{"formula": "an N dangling bond (backed by three Ga) near the interface of SiO2 on the polar faces of GaN", "case": "1.1 Å into the GaN from interface 2, the N face, (000-1), of GaN against SiO2", "xc": "r2SCAN meta-GGA", "remark": "one site in one model; one charge is only metastable; the same calculation in HSE06 failed its lab check on Si and SiC", "+1/0 trap level above the GaN valence band edge [eV]": -0.73}
{"formula": "an N vacancy near the interface of Al2O3 on GaN(0001)", "case": "6.1 Å into the GaN from interface 2, the N face, (000-1), of GaN against Al2O3, at a site bonded to 4 Ga", "xc": "r2SCAN meta-GGA", "remark": "one site in one model; one charge is only metastable; the same calculation in HSE06 missed its lab check", "+2/+1 trap level above the GaN valence band edge [eV]": -0.04, "+1/0 trap level above the GaN valence band edge [eV]": 2.37, "0/-1 trap level above the GaN valence band edge [eV]": 2.54}